Calculated properties

Task: estimate the HSE06-D3(BJ)//r2SCAN+rVV10 result for a neutral Si atom on Ge's site in clean Ge(001)-2×1 (1.28 nm² cell) (remark: r2SCAN+rVV10 missed its lab check).
Answer: E(top layer) − E(layer 9) 0.22 eV, E(layer 2) − E(layer 9) 0.06 eV, E(layer 3, between dimer rows) − E(layer 9) 0.04 eV, E_seg(9→3), site below a dimer row, negative = favourable -0.03 eV, E_seg(9→4), inter-row site, negative = favourable 0.04 eV and segregation energy from the ninth to the fourth atomic layer (under a dimer row), negative if favourable -0.03 eV

Q: What does RPBE//r2SCAN+rVV10 give for a neutral As atom on Ge's site in Ge(001)-(2×1)-Cl surface (1.28 nm² cell) (remark: r2SCAN+rVV10 missed its lab check)?
A: The E(top layer) − E(layer 9) is 0.25 eV, the E(layer 2) − E(layer 9) is -0.27 eV, the E(layer 3, between dimer rows) − E(layer 9) is -0.02 eV, the E_seg(9→3), site below a dimer row, negative = favourable is -0.20 eV, the E_seg(9→4), inter-row site, negative = favourable is -0.12 eV and the segregation energy from the ninth to the fourth atomic layer (under a dimer row), negative if favourable is -0.14 eV.

Task: estimate the RPBE//r2SCAN+rVV10 result for a neutral Pb atom on Si's site in Cl-covered Si(001)-2×1 (2.36 nm² cell) (remark: r2SCAN+rVV10 missed its lab check).
Answer: E(top layer) − E(layer 9) -0.16 eV, E(layer 2) − E(layer 9) -0.19 eV, E(layer 3, between dimer rows) − E(layer 9) -0.24 eV, E_seg(9→3), site below a dimer row, negative = favourable 0.03 eV, E_seg(9→4), inter-row site, negative = favourable -0.23 eV and segregation energy from the ninth to the fourth atomic layer (under a dimer row), negative if favourable 0.14 eV

Task: estimate the rev-vdW-DF2//r2SCAN+rVV10 result for a neutral C atom on Si's site in hydrogen-covered silicon (001)-2×1 surface with its in-plane lattice parameter changed by −1.5% (2.29 nm² cell) (remark: r2SCAN+rVV10 missed its lab check).
Answer: E(top layer) − E(layer 9) -0.77 eV, E(layer 2) − E(layer 9) -0.49 eV, E(layer 3, between dimer rows) − E(layer 9) 0.34 eV, E_seg(9→3), site below a dimer row, negative = favourable -0.54 eV, E_seg(9→4), inter-row site, negative = favourable 0.23 eV and segregation energy from the ninth to the fourth atomic layer (under a dimer row), negative if favourable -0.40 eV

Q: What does rev-vdW-DF2//r2SCAN+rVV10 give for a neutral P atom on Si's site in Cl-covered Si(001)-2×1 (2.36 nm² cell) (remark: r2SCAN+rVV10 missed its lab check)?
A: The E(top layer) − E(layer 9) is 0.80 eV, the E(layer 2) − E(layer 9) is -0.06 eV, the E(layer 3, between dimer rows) − E(layer 9) is 0.20 eV, the E_seg(9→3), site below a dimer row, negative = favourable is -0.11 eV, the E_seg(9→4), inter-row site, negative = favourable is 0.11 eV and the segregation energy from the ninth to the fourth atomic layer (under a dimer row), negative if favourable is -0.10 eV.

Task: estimate the HSE06-D3(BJ)//r2SCAN+rVV10 result for a neutral N atom on Si's site in Si(001)-(2×1)-Cl surface (2.36 nm² cell) (remark: r2SCAN+rVV10 missed its lab check; includes a rearrangement of the surface; the dopant has lost some of that site's bonds).
Answer: E(top layer) − E(layer 9) -0.70 eV and E(layer 2) − E(layer 9) -0.90 eV

Q: What does rev-vdW-DF2//r2SCAN+rVV10 give for a neutral As atom on Si's site in H-covered Si(001)-2×1, strained by −3.0% in its plane (2.22 nm² cell) (remark: r2SCAN+rVV10 missed its lab check)?
A: The E(top layer) − E(layer 9) is 0.43 eV, the E(layer 2) − E(layer 9) is 0.04 eV, the E(layer 3, between dimer rows) − E(layer 9) is 0.18 eV, the E_seg(9→3), site below a dimer row, negative = favourable is -0.01 eV, the E_seg(9→4), inter-row site, negative = favourable is 0.08 eV and the segregation energy from the ninth to the fourth atomic layer (under a dimer row), negative if favourable is 0.01 eV.

Q: What does HSE06-D3(BJ)//r2SCAN+rVV10 give for a neutral Sn atom on Si's site in H-covered Si(001)-2×1, strained by −3.0% in its plane (2.22 nm² cell) (remark: r2SCAN+rVV10 missed its lab check)?
A: The segregation energy from the ninth atomic layer to the top atomic layer (negative if favourable) is -0.19 eV, the segregation energy from the ninth atomic layer to the second atomic layer (negative if favourable) is -0.13 eV, the segregation energy from the ninth atomic layer to the third atomic layer (between the dimer rows) (negative if favourable) is -0.21 eV, the segregation energy from the ninth atomic layer to the third atomic layer (under a dimer row) (negative if favourable) is 0.07 eV, the segregation energy from the ninth atomic layer to the fourth atomic layer (between the dimer rows) (negative if favourable) is -0.18 eV and the segregation energy from the ninth atomic layer to the fourth atomic layer (under a dimer row) (negative if favourable) is 0.17 eV.

Task: estimate the rev-vdW-DF2//r2SCAN+rVV10 result for a neutral Sb atom on Si's site in −1.5% biaxially strained Si(001)-2×1 with H termination (2.29 nm² cell) (remark: r2SCAN+rVV10 missed its lab check; a state is metallic, and so sensitive to the k-mesh).
Answer: segregation energy from the ninth atomic layer to the top atomic layer (negative if favourable) 0.30 eV, segregation energy from the ninth atomic layer to the second atomic layer (negative if favourable) -0.02 eV, segregation energy from the ninth atomic layer to the third atomic layer (between the dimer rows) (negative if favourable) -0.02 eV, segregation energy from the ninth atomic layer to the third atomic layer (under a dimer row) (negative if favourable) 0.07 eV, segregation energy from the ninth atomic layer to the fourth atomic layer (between the dimer rows) (negative if favourable) -0.07 eV and segregation energy from the ninth atomic layer to the fourth atomic layer (under a dimer row) (negative if favourable) 0.12 eV

Q: What does rev-vdW-DF2//r2SCAN+rVV10 give for a neutral Te atom on Si's site in H-covered Si(001)-2×1 (2.36 nm² cell) (remark: r2SCAN+rVV10 missed its lab check)?
A: The E(top layer) − E(layer 9) is -0.77 eV, the E(layer 2) − E(layer 9) is -0.37 eV, the E(layer 3, between dimer rows) − E(layer 9) is -0.04 eV, the E_seg(9→4), inter-row site, negative = favourable is -0.10 eV, the segregation energy from the ninth to the fourth atomic layer (under a dimer row), negative if favourable is 0.20 eV and the energy change on moving the atom from the ninth to the sixth layer is 0.01 eV.

Task: estimate the HSE06-D3(BJ)//r2SCAN+rVV10 result for a neutral In atom on Si's site in clean Si(001)-(2×1) (2.36 nm² cell) (remark: r2SCAN+rVV10 missed its lab check; its electronic state is in doubt; may include the trapping of the dopant's carrier).
Answer: E(top layer) − E(layer 9) -1.80 eV, E(layer 2) − E(layer 9) -1.05 eV, E(layer 3, between dimer rows) − E(layer 9) -0.71 eV, E_seg(9→3), site below a dimer row, negative = favourable -0.97 eV, E_seg(9→4), inter-row site, negative = favourable -0.54 eV and energy change on moving the atom from the ninth to the sixth layer -0.13 eV

Q: What does rev-vdW-DF2//r2SCAN+rVV10 give for a neutral C atom on Ge's site in Ge(001)-(2×1)-Cl surface (1.28 nm² cell) (remark: r2SCAN+rVV10 missed its lab check)?
A: The E(top layer) − E(layer 9) is 0.14 eV, the E(layer 2) − E(layer 9) is -0.43 eV, the E(layer 3, between dimer rows) − E(layer 9) is 0.30 eV, the E_seg(9→3), site below a dimer row, negative = favourable is -0.36 eV, the E_seg(9→4), inter-row site, negative = favourable is 0.22 eV and the segregation energy from the ninth to the fourth atomic layer (under a dimer row), negative if favourable is -0.31 eV.

Task: estimate the r2SCAN+rVV10 result for a neutral P atom on Ge's site in clean Ge(001)-2×1 (1.28 nm² cell) (remark: this method missed its lab check).
Answer: E(top layer) − E(layer 9) -0.83 eV, E(layer 2) − E(layer 9) -0.57 eV, E(layer 3, between dimer rows) − E(layer 9) -0.15 eV, E_seg(9→3), site below a dimer row, negative = favourable -0.64 eV, E_seg(9→4), inter-row site, negative = favourable -0.16 eV and segregation energy from the ninth to the fourth atomic layer (under a dimer row), negative if favourable -0.54 eV

Task: estimate the r2SCAN+rVV10 result for a neutral S atom on Si's site in Si(001)-(2×1)-H surface (2.36 nm² cell) (remark: this method missed its lab check; includes a rearrangement of the surface).
Answer: E(top layer) − E(layer 9) -0.55 eV and E_seg(9→3), site below a dimer row, negative = favourable -0.40 eV

Q: What does r2SCAN+rVV10 give for a neutral Al atom on Si's site in hydrogen-covered silicon (001)-2×1 surface with its in-plane lattice parameter changed by +3.0% (2.51 nm² cell) (remark: this method missed its lab check)?
A: The E(top layer) − E(layer 9) is 0.17 eV, the E(layer 2) − E(layer 9) is 0.03 eV, the E(layer 3, between dimer rows) − E(layer 9) is -0.24 eV, the E_seg(9→3), site below a dimer row, negative = favourable is 0.23 eV, the E_seg(9→4), inter-row site, negative = favourable is -0.12 eV and the segregation energy from the ninth to the fourth atomic layer (under a dimer row), negative if favourable is 0.18 eV.